First-principles data

When the nearest metal to an H on metal at interstitial H (charge -1) in amorphous InGaZnO4 (cooled at 270 K/ps) is calculated with LAK on r2SCAN geometries (remark: such values missed their lab check; a learned potential made the glass; some sites include a lasting rearrangement of the glass; most sites probably have a lower form), the mean absolute ⁷¹Ga NQCC (C_Q) across 12 sites where that atom is Ga is 18.6 MHz, the minimum magnitude of C_Q(⁷¹Ga) over 12 such Ga sites is 6.2 MHz, the greatest absolute value of e²qQ/h (C_Q) for ⁷¹Ga among 12 such sites occupied by gallium is 35.8 MHz, the std. dev. (1σ) of abs(C_Q) for ⁷¹Ga over 12 sites where the atom is Ga is 10.4 MHz, the size of the quadrupole coupling C_Q of ⁷¹Ga (mean over the 5 sites where it's bonded to 3 O and 1 H) is 25.8 MHz and the size of the quadrupole coupling C_Q of ⁷¹Ga (mean over the 7 sites where it's bonded to 4 O and 1 H) is 13.4 MHz.

We ran PBEsol (partly with r2SCAN force constants) + T-matrix and Boltzmann transport on the point defect Ge(Ga) in zincblende GaAs (F-43m) (1×10²⁰ cm⁻³ of defects in the +1 charge state, neglecting phonon-carrier scattering) (remark: the same calculation in r2SCAN missed its lab check on dopants that give free carriers; the defect's scattering is probably a little low) and found that its κ_lat at 300 K with boundary scattering (L = 20 nm) is 5.88 W/m-K, its κ_lat at 300 K with boundary scattering (L = 100 nm) is 12.8 W/m-K and its κ_lat at 300 K with boundary scattering (L = 1000 nm) is 24.4 W/m-K.

When a Zn atom (with a share of the trapped electrons; neighbours O at 1.95, 2.05 and 2.42 Å; nearest metal In at 2.73 Å; 3.73 Å from the defect) at interstitial H (charge -1; as a hydroxyl; nearest metals Ga at 2.3 Å, Ga at 2.8 Å, In at 2.9 Å, Zn at 2.9 Å and In at 3.3 Å) in amorphous In-Ga-Zn oxide (In:Ga:Zn = 2:2:1) is calculated with LAK on r2SCAN geometries (remark: such values missed their lab check; a learned potential made the glass; metals trap two of the electrons, and in HSE06 such forms are almost never as stable as charge +1; includes a lasting rearrangement of the glass), the QCC C_Q for Zn-67 is 28.3 MHz and the quadrupolar asymmetry parameter η_Q is 0.70.

We ran DFT-r2SCAN on interstitial F at the (113) twin boundary of C54-TiSi2 (1.4 solute atoms per nm², with a the shortest axis and c the longest) and found that its shortest fluorine-titanium distance is 1.98 Å, its q_Bader(F solute) is -0.83 e and its normal expansion relative to the clean grain boundary is 0.18 Å.

We ran transition-state theory on r2SCAN+rVV10 on the reaction MoO2Cl2 → MoO2Cl* + Cl* at a full inhibitor layer of butyltrihydroxysilane (bound by Si(nBu)(OH)3 → SiC4H11O3* + ½ H2; 5.6 per nm²) on pristine TiN(100) (in-plane cell area 1.78 nm², pressure of the gas 10 Pa) (remark: not checked against measurements; from a constrained structure, not a true saddle; its electronic state is in doubt; the final products' energy is unknown; with estimated vibrations) and found that its log10(r_net / s⁻¹) per site at 250 °C, competing reactions neglected is -51.8, its log10(r_net / s⁻¹) per site at 400 °C, competing reactions neglected is -40.7 and its log10(r_net / s⁻¹) per site at 550 °C, competing reactions neglected is -33.7.

When an O atom (bonded to 1 Ga and 2 Zn at 1.84 to 1.97 Å) in amorphous oxide of Ga and Zn in the atomic ratio 1:2 (defect-free quenched configuration #1) is calculated with DFT-r2SCAN (remark: such values missed their lab check; a learned potential made the glass), the ¹⁷O NMR quadrupolar coupling parameter C_Q is 4.10 MHz and the quadrupolar asymmetry parameter η_Q is 0.36.

When hexagonal SrNi3Ge2 (P63/mmc) is calculated with DFT-HSE06 (remark: not checked against measurements; this method has a lower state, which isn't used), the (ρ₀λ)_a, constant mean free path is 9.00 ×10⁻¹⁶ Ω m², the (ρ₀λ)_c, constant mean free path is 159 ×10⁻¹⁶ Ω m² and the direction-averaged ρ₀λ product (constant mean free path approximation) is 13.1 ×10⁻¹⁶ Ω m².

When the gas-phase abstraction Rh(acac)3 + H → Rh(CH3C(O)CHC(CH2)O)(acac)2 + H2 (acac: acetylacetonate) is calculated with transition-state theory with Eckart tunneling on r2SCAN-D4//ωB97X-D3(BJ) (remark: not checked against measurements), the log10(k_∞/cm³ molecule⁻¹ s⁻¹) at 100 °C is -10.4, the log10(k_∞/cm³ molecule⁻¹ s⁻¹) at 200 °C is -10.3, the log10(k_∞/cm³ molecule⁻¹ s⁻¹) at 300 °C is -10.2 and the log10(k_∞/cm³ molecule⁻¹ s⁻¹) at 400 °C is -10.2.

We ran HSE06 (partly with r2SCAN force constants) + T-matrix and Boltzmann transport on the point defect C(O) in α-Al2O3 (q = -1, 1 unpaired spin, defect density 1e20 cm⁻³, without phonon-carrier scattering) (remark: the same calculation in r2SCAN missed its lab check on dopants that give free carriers; the defect's scattering is probably a little low; leaves out scattering by the defect's spin or reorientation) and found that its average inverse phonon lifetime due to defects at 2 THz is 0.12 ns⁻¹, its average inverse phonon lifetime due to defects at 3 THz is 0.60 ns⁻¹, its average inverse phonon lifetime due to defects at 4 THz is 2.0 ns⁻¹, its average inverse phonon lifetime due to defects at 6 THz is 24 ns⁻¹, its average inverse phonon lifetime due to defects at 8 THz is 71 ns⁻¹ and its average inverse phonon lifetime due to defects at 12 THz is 97 ns⁻¹.

When the gas-phase reaction CH2F2 → CHF + HF is calculated with transition-state theory on r2SCAN-D4//PBE0-D3(BJ) with Lindemann falloff (remark: the same calculation in ωB97M-V missed its lab check on main-group rates; the saddle lies below the separated products), the log10(k/s⁻¹) at 300 °C and 100 Pa N2 is -17.7.

When the reaction Hf* + pyridine(g) → Hf(py)* (py = pyridine) at a top Hf atom (originally bonded to 6 F) on amorphous HfF4 (1.39 nm² cell) is calculated with r2SCAN+rVV10 (remark: not checked against measurements; one site of one small amorphous model), the reaction energy of the ligand uptake step is -1.85 eV.

When the reaction CCl3I(g) + e⁻ → CCl2I⁺(g) + Cl⁻(g) + e⁻ is calculated with r2SCAN-D4//ωB97X-D3(BJ) (remark: not checked against measurements), the E_th (thermochemical, 0 K) is 6.89 eV.

When the aqueous cleavage of the Si-N bond of Si(NH2)3-NH2 (a cluster model of silicon nitride) by water (helped by F⁻) (3 further explicit waters, etchant at 1 mol/L, associative path) is calculated with r2SCAN-D4/SMD//B3LYP-D4 (remark: this method missed its lab check; ωB97M-V's Si-N barriers are far below those from measured etch rates), the free energy of activation ΔG_act (25 °C, max. rise from reactants or any prior minimum) is 80.7 kJ/mol and the decadic logarithm of the Eyring–Polanyi rate per bond in s⁻¹ at 25 °C with etchant at 1 mol dm⁻³ is -1.3.

We ran HSE06 ΔSCF on r2SCAN+rVV10 geometries on an O atom (bonded to C and Al, and to Si of the surface) of intact adsorbed AlMe2(OiPr) on bare Si(100) p(2×2) surface with tilted dimers (adsorption density 0.85 nm⁻²) (remark: its lab check passed, but had no case like this; at best metastable, as a reacted form is lower) and found that its O 1s core ionization energy (relative to the vacuum level of the surface with no adsorbate, calibrated using one experimental peak) is 537.53 eV.

When HfCl4 adsorbed on a full inhibitor layer of 1,2,4-triazole (bound by triazole + NH2* → C2H2N3* + NH3; 3.4 per nm²), less one molecule per cell, on amorphous Si3N4 with 4.3×10¹⁴ cm⁻² NH2 and 4.3×10¹⁴ cm⁻² NH (in-plane cell area 1.16 nm², pressure of the gas 10 Pa) is calculated with transition-state theory on HSE06-D3(BJ)//r2SCAN+rVV10 (remark: not checked against measurements; one patch of a glass that a learned potential made; the slab has a lower form; with estimated vibrations), the log10 of the equilibrium fractional coverage by the intact molecule at 250 °C, ignoring reactions is 0.0.

When the Σ13 (001) twist grain boundary in fcc Rh is calculated with DFT-r2SCAN (remark: not checked against measurements), the work of separation W_sep to relaxed, clean crystal surfaces is 4.13 J/m^2 and the W_sep (perfect crystal, cleaved on the boundary planes) is 5.32 J/m^2.

We ran r2SCAN-D4//ωB97X-D3(BJ) on the gas-phase conversion of SnCl2 to Sn(SiH3)Cl via silylation by Si2H6 with release of SiH3Cl (remark: not checked against measurements) and found that its activation enthalpy at 298 K relative to the separated reactants on the singlet surface is 105.7 kJ/mol.

When migration of the H interstitial in cubic NiAl (Pm-3m) (H2 pressure of 1 bar, dilute-solution approximation, neglecting tunneling and compound formation) is calculated with PBEsol + harmonic transition-state theory on rescaled r2SCAN geometries and vibrations (remark: not checked against measurements), the log10 permeability in atoms/(m·s) at 100 °C is 4.4, the log10 permeability in atoms/(m·s) at 400 °C is 11.1 and the log10 permeability in atoms/(m·s) at 800 °C is 14.3.

We ran DFT (LDA) on Hf0.5Zr0.5O2 in the polar orthorhombic Pca2_1 structure with Mo replacing 12.5% of the cations and 6.25% of the cation sites left empty for charge compensation (at zero stress, single quasirandom Zr14Hf12Mo4O64 supercell without domain walls, tensor axes: 1 long axis, 3 along P (P = 0 in fluorite)) (remark: not checked against measurements; functionals disagree widely) and found that its effective d33,f of a film clamped by its substrate, along c is -10.36 pm/V.

When tricarbonyl(trimethylenemethane)ruthenium adsorbed on amorphous SiO2 with 4.1 OH per nm² (1.45 nm² cell, gas at 10 Pa) is calculated with transition-state theory on HSE06-D3(BJ)//r2SCAN+rVV10 (remark: not checked against measurements; one patch of a glass that a learned potential made; the reference surface relaxed to a lower form; the slab has a lower form), the log10 of the equilibrium fractional coverage by the intact molecule at 250 °C, ignoring reactions is -5.6.

When C at the Σ3 (111)[1-10] STGB in bcc Mo (interstitial solute, N/A = 1.45 nm⁻²) is calculated with DFT-r2SCAN, the shortest carbon-molybdenum distance is 2.13 Å, the q_Bader(C solute) is -1.50 e and the normal expansion relative to the clean grain boundary is 0.08 Å.

We ran HSE06 on r2SCAN+rVV10 geometries on polar orthorhombic Hf0.5Zr0.5O2 (space group 29) with cation-site La at 6.25% and compensating O vacancies on 1.56% of the O sublattice (in-plane cell vectors of the polar phase's (001) plane scaled by +2% biaxial strain, own orientation of lowest energy, one special quasi-random Hf15Zr15La2O63 cell) (remark: not checked against measurements) and found that its relative energy (polar Pca2_1 film = 0) is -13.2 meV per formula unit.

When a free pair of neutral vanadium and palladium atoms (state: lowest found, ratio: interaction energy / unscreened nuclear repulsion energy) is calculated with scalar-relativistic r2SCAN (remark: not checked against measurements), the interatomic screening function at 0.6 Å separation is 0.0389, the interatomic screening function at 0.7 Å separation is 0.0251 and the interatomic screening function at 0.8 Å separation is 0.0164.

We ran DFT-r2SCAN on an O atom (bonded to 2 In and 1 Zn; 2.73 Å from the defect) at an O vacancy holding two H (charge +2; as one H on metal and a hydroxyl; the missing O was bonded to 2 In and 2 Zn; nearest metals In at 2.0 Å, Zn at 2.2 Å, In at 2.4 Å, Zn at 2.7 Å and Zn at 3.1 Å) in a-InGaZnO (In:Ga:Zn = 3:1:1) (remark: such values missed their lab check; a learned potential made the glass) and found that its ¹⁷O NMR quadrupolar coupling parameter C_Q is -3.04 MHz and its quadrupolar asymmetry parameter η_Q is 0.86.

When the reaction O-MoCl4* + H2O → O-MoCl3(OH)* + HCl (co-reactant's ligand exchange; following O-H* + MoCl5 → O-MoCl4* + HCl; the grafted Mo is bonded to two O of the surface) on hydroxylated monoclinic HfO2(-111) with 2.3×10¹⁴ cm⁻² terminal and 2.3×10¹⁴ cm⁻² bridging OH groups (1.31 nm² supercell) is calculated with transition-state theory on r2SCAN+rVV10 (remark: this method missed its lab check on barriers; a higher saddle may lie on the way; the barrier may be largely the molecule's release from another site), the log10 of the gas-surface reaction rate in s⁻¹ per free site at a reactant gas pressure of 1 Torr and 400 °C is -2.7, the log10 of the rate constant in s⁻¹ from the adsorbed state at 100 °C is -13.8, the log10 of the rate constant in s⁻¹ from the adsorbed state at 200 °C is -8.1, the log10 of the rate constant in s⁻¹ from the adsorbed state at 300 °C is -4.4 and the log10 of the rate constant in s⁻¹ from the adsorbed state at 400 °C is -1.8.

We ran ωB97M-V//ωB97X-D3(BJ) on gaseous Ta(NtBu)(NMe2) (name: (tert-butylimido)(dimethylamido)tantalum) and found that its Ta(6s) character of the hole left by vertical ionisation is 57 %, its Ta(5d) character of the hole left by vertical ionisation is 33 %, its fraction of the vertically ionized orbital outside the occupied free-atom shells is 5 % and its RMS radius of the orbital vacated by vertical ionization is 1.8 Å.

We ran DFT-r2SCAN on ZrO2 (polar orthorhombic, Pca2_1) co-doped with Gd on 3.12% and Ga on 3.12% of cation sites, with charge-compensating vacancies on 1.56% of the O sublattice (fully relaxed, one Zr30GdGaO63 SQS, uniform shift-across (SA) switching path through Pbcm, O passing through the cation planes) (remark: not checked against measurements) and found that its barrier height for polarization switching is 130.0 meV per formula unit, its energy of the switched state relative to the initial state, with the dopant sites unchanged is 4.2 meV per formula unit and its spontaneous polarisation along c, taken as half the switched charge is 69.2 μC/cm2.

We ran DFT-r2SCAN on H at an interstitial site in amorphous Ga-Zn oxide (Ga:Zn = 5:1 at. ratio) (charge +1 (hydroxyl), O–Ga bond lengths 1.82 and 1.97 Å, H to next O 1.9 Å) (remark: a learned potential made the glass; this method's wavenumbers just missed their lab check) and found that its ω(O-H), harmonic stretch is 3433 cm^-1, its d(O–H) is 0.979 Å and its net Bader charge of H is 0.61 e.

We ran r2SCAN+rVV10//rev-vdW-DF2 on HMe-amd adsorbed on Al-terminated θ-CuAl2(001) (HMe-amd: N,N'-dimethylacetamidine) (remark: the same calculation in rev-vdW-DF2 missed its lab check on binding energies) and found that its harmonic-oscillator adsorption free energy at 10 Pa, 200 °C is -0.75 eV, its harmonic-oscillator adsorption free energy at 10 Pa, 300 °C is -0.43 eV and its harmonic-oscillator adsorption free energy at 10 Pa, 400 °C is -0.11 eV.

When Ir (Fm-3m) (in hydrostatic tension) is calculated with DFT-r2SCAN, the hydrostatic stress per unit linear strain (3B, three times the bulk modulus) is 1137 GPa.

We ran a collision-limit estimate on ωB97M-V//PBE0-D3(BJ) on the gas-phase reaction CoCp(CO)(PH3) → CoCp(CO) + PH3 (remark: not checked against measurements; unsure, as CCSD(T) disagrees) and found that its log10 of the upper-bound first-order rate constant (s⁻¹) in the high-pressure limit at 200 °C is 10.6, its log10 of the upper-bound first-order rate constant (s⁻¹) in the high-pressure limit at 300 °C is 12.0 and its log10 of the upper-bound first-order rate constant (s⁻¹) in the high-pressure limit at 400 °C is 12.9.

When Al_Cu at the unstable stacking fault along the 1/6[11-2] slip path on (111) in cubic Cu (Fm-3m) is calculated with RPBE on r2SCAN geometries (remark: not checked against measurements), the ΔE_seg (site adjacent to the fault plane, nearest position, negative = segregation favored) is -0.023 eV.